Computed values

Cd6S3SeTe2 [Pmm2] by PBEsol => hole mass (harmonic mean over directions) 0.161 m_e
Cd2Ni3Co3N2 [P4mm] by BLYP (remark: doubtful: it includes the strain energy of another functional's geometry) => energy relative to the Pmmm order -10.72 meV/atom
WMoSi4 [C2/m] by TPSS => density of states within about 0.2 eV of the Fermi level 0.082 states/eV per atom
Fe3V4Hf3Si6 [P-62m] by PBE => largest spin moment on one atom 2.030 μB
CdPb3Se4 [C2/m], (100) biaxial strain, ε = +3% by r²SCAN => electron effective mass 0.22 electron masses
cubic Laves phase Rh2Gd by PBEsol => density 11.61 g/cm³, mean distance to the nearest neighbour 2.790 Å, lattice constant a 7.462 Å, mean distance from the Gd site to its 16 nearest neighbours 3.128 Å; vs experiment: a = 7.525 Å (MgCu2 type)
NiFe [P-6m2] by r²SCAN => magnetic moment 1.68 μB per atom; vs experiment: Fe0.5Ni0.5 (alloy, Fm-3m): saturation moment per atom = 1.56 μB (single crystal, 300 K, disordered, volume magnetization)
TiSiO4 [P-421m] by PBE => calculated band gap 1.58 eV
Au2FeMn [Pmmm] by r²SCAN => magnetic moment 0.00 μB per atom
SnSiS4 [I-4] by GLLB-SC => electron effective mass 0.50 electron masses
Zn2Na2O3 [P21/c] by PBEsol => electron effective mass 0.23 electron masses
PbInTe2 [P4/mmm] by AM05 => volume 31.9 Å³ per atom